Within r2SCAN meta-GGA, KCdFBrCl (Cm) is found to have a crystallographic density D<sub>x</sub> of 3.643 g/cc, an average nearest-neighbor distance of 2.459 angstrom, a unit-cell edge length a of 14.75 angstrom, a cell length b of 8.108 angstrom, a lattice parameter c of 9.849 angstrom and a conventional-cell β of 117.8 deg.

Within PET-OMat-S (machine-learned potential), LaNi4Ag (F-43m) (on the lattice of LaPt4Ag) is found to have a compression modulus of 24 GPa.

CuFeSb (#129) was studied in HSE06 hybrid DFT, where its computed E<sub>gap</sub> equals 0.00 eV.

Within DFT (PBEsol), YScGa<sub>6</sub> (#123) is found to have a heat of formation of -0.56 eV per atom.

CuGaSnSe<sub>4</sub> (#82) (+2% biaxial strain in the (001) plane) was studied in r2SCAN meta-GGA, where its mean atomic volume equals 25.7 Å^3/atom.

Ga<sub>8</sub>TeSe<sub>4</sub>S<sub>3</sub> (#156) (-1.6% biaxial strain in the (0001) plane) was studied in rev-vdW-DF2, where its mean atomic volume equals 23.9 Å^3/atom.

Within r2SCAN meta-GGA, LaNi<sub>4</sub>Ga<sub>2</sub>Al (#166) is found to have a mean atomic volume of 15.0 Å^3/atom.

Within MACE-MPA-0 (machine-learned potential), NaLaZr<sub>2</sub>O<sub>6</sub> (#31) is found to have a heat of formation of -3.31 eV per atom.

Within r2SCAN+D3(BJ), C<sub>6</sub>H<sub>10</sub>INPbS<sub>2</sub> (#2) is found to have a heat of formation of -0.24 eV per atom.

B<sub>2</sub>SbAs (#8) (+2% uniaxial strain along [100]) was studied in r2SCAN-L, where its mean atomic volume equals 16.1 Å^3/atom.

Na<sub>2</sub>ScInCl<sub>6</sub> (#146) (R3 order with 100% unlike pairs) was studied in HSE06 hybrid DFT, where its computed E<sub>gap</sub> equals 3.73 eV.

HgZn4S3Se2 (Imm2) was studied in DFT (PBEsol), where its m<sub>h</sub>* (harmonic average over directions) equals 0.245 m0, its Hill shear modulus equals 27.03 GPa, its E<sub>VRH</sub> equals 71.76 GPa, its ν (Hill average) equals 0.327 and its isotropic aggregate V<sub>P</sub> equals 4.376 km/s.

Mg2SnCdSe4 (C2/m) (+1.5% biaxial strain in the (010) plane) was studied in GW (G0W0@PBEsol), where its computed E<sub>gap</sub> equals 0.72 eV.

Within DFT (PBEsol), BeGa2Te4 (I-4) (-1% biaxial strain in the (001) plane) is found to have a mean atomic volume of 27.5 Å^3/atom.

Within HSE06 hybrid DFT, AgCuAl2S4 (I-42m) (at 15 GPa) is found to have a computed direct band gap of 3.243 eV and a m<sub>h</sub>* (harmonic average over directions) of 0.582 m0.

In4Ga3N2As5 (R3m) was studied in PET-OMat-S (machine-learned potential), where its lowest q = 0 optical phonon frequency ν<sub>opt</sub> (minus sign if imaginary) equals 25.77 cm^-1.

Zr<sub>2</sub>TiAg<sub>3</sub> (#123) was studied in SevenNet-l3i5 (machine-learned potential), where its Hill shear modulus equals 34.51 GPa, its E<sub>VRH</sub> equals 93.76 GPa, its second-order elastic constant C<sub>11</sub> equals 145.2 GPa, its second-order elastic constant C<sub>12</sub> equals 68.78 GPa, its second-order elastic constant C<sub>13</sub> equals 108.8 GPa and its second-order elastic constant C<sub>33</sub> equals 162.2 GPa.

In experiments on Ar (Fm-3m), the band gap is 13.85 eV (solid, exciton series limit, solidified gas, electron energy loss). Within B3LYP, fcc Ar (#225) is found to have a computed E<sub>gap</sub> of 10.35 eV.

Within DD-r2SCANH, Na<sub>3</sub>Ba<sub>3</sub>As<sub>2</sub>Bi (#189) is found to have a computed E<sub>gap</sub> of 1.58 eV.

Ca<sub>2</sub>MnSbO<sub>6</sub> (#12) (+3.6% shear strain between [001] and [010]) was studied in r2SCANh (remark: not the ground state), where its net magnetic moment μ equals 0.40 μB per atom.

Within r2SCAN+D3(BJ), 4H-SnS<sub>2</sub> (at 2 GPa) is found to have a median optical transition energy E<sub>med</sub> of 5.806 eV.

Within SevenNet-0 (machine-learned potential), Sr<sub>4</sub>AuAg<sub>3</sub> (#25) is found to have a compression modulus of 30 GPa.

Within DFT-LDA, CrAu2Ni (I-4m2) is found to have a net magnetic moment μ of 0.00 μB per atom.

Ca<sub>5</sub>P<sub>8</sub> (#12) (+2% biaxial strain in the (001) plane) was studied in r2SCAN meta-GGA, where its mean atomic volume equals 23.2 Å^3/atom.

Ni7AgCuSn3 (Imm2) was studied in HSE06 hybrid DFT, where its heat of formation equals -0.10 eV per atom.

V<sub>2</sub>NbCo<sub>3</sub> (#123) was studied in HSEsol (remark: doubtful: it relaxed to a cell whose proportions differ from the given one's by over 8%), where its compression modulus equals 203 GPa.

Hg2Be3Se3Te2 (Cm) was studied in DFT (PBEsol), where its mean atomic volume equals 23.2 Å^3/atom.

Within DFT (PBEsol), CdSnCl<sub>6</sub> (#148) (remark: doubtful) is found to have a m<sub>h</sub>* (harmonic average over directions) of 1.983 m0.

Within SevenNet-0 (machine-learned potential), NbRh2Cu3Al2 (P3m1) is found to have a Hill shear modulus of 25.10 GPa, an E<sub>VRH</sub> of 71.83 GPa, a second-order elastic constant C<sub>11</sub> of 210.0 GPa, a second-order elastic constant C<sub>12</sub> of 169.0 GPa, a second-order elastic constant C<sub>13</sub> of 133.4 GPa and a second-order elastic constant C<sub>33</sub> of 274.4 GPa.

Within r2SCAN meta-GGA, Pt<sub>5</sub>CuP (#123) (-2.4% uniaxial strain along [100]) is found to have a lattice parameter c of 6.978 angstrom, a crystallographic density D<sub>x</sub> of 17.14 g/cc, an average nearest-neighbor distance of 2.506 angstrom, a shortest Cu nearest-neighbour distance of 2.727 angstrom, a longest Cu bond length in the first coordination shell of 2.817 angstrom and an average Poisson strain of 1.049 %.

Within DFT (PBEsol), MnFe<sub>11</sub>Ag<sub>4</sub>Pd<sub>2</sub>Ni<sub>2</sub> (#107) is found to have a heat of formation of 0.21 eV per atom.

Within BEEF-vdW, Fe3Cu (Pm-3m) (remark: doubtful) is found to have a lowest q = 0 optical phonon frequency ν<sub>opt</sub> (minus sign if imaginary) of 184.8 cm^-1.